With DFT-PBEsol, we obtain for ordered Zr$_4$Zn$_{0.5}$Cd$_{0.5}$Ga in P422, no. 89 an enthalpy of formation of -0.3 eV per atom. With BEEF-vdW, we obtain for BeNaSb in P6$_3$/mmc, no. 194 an enthalpy of formation of -0.1 eV per atom. With PET-OMAD-S (machine-learned potential), we obtain for Ru2CuAl3 in Cmmm an enthalpy of formation of -0.6 eV per atom. Calculations on ZnB2O4 in C2/c with MS-B86bl yield an enthalpy of formation of -2.0 eV per atom.